## orthorhombic YPO in Pnma
r2SCAN results
minimum P–P interatomic distance: 2.27 Å
NN Y–O separation: 2.28 Å

## orthorhombic MgAu<sub>3</sub>Sn in Pmmn, Mössbauer signal from 119Sn nuclei
r2SCAN results
isomer shift (IS) at the Sn site relative to CaSnO<sub>3</sub> or SnO<sub>2</sub>: 2.43 mm/s
quadrupolar splitting for Sn: 0.51 mm/s
V<sub>zz</sub>(Sn): -6.07 ×10²¹ V/m²
EFG asymmetry parameter η at the Sn site: 0.28

## monoclinic Sr<sub>4</sub>SbAsBr<sub>2</sub> in P2/m
r2SCAN+rVV10 results
calculated energy band gap: 1.28 eV

## monoclinic Li<sub>2</sub>CeMgSe<sub>4</sub> in P2/m
r2SCAN results
electron effective mass along b: 12 m_0